r²SCAN gives InGaTe₅ (I4̄, #82) (remark: doubtful: it includes the strain energy of another functional's geometry) a mixing energy relative to Ga₂Te₅ and In₂Te₅ in the I4/m structure of 4.819 meV per atom.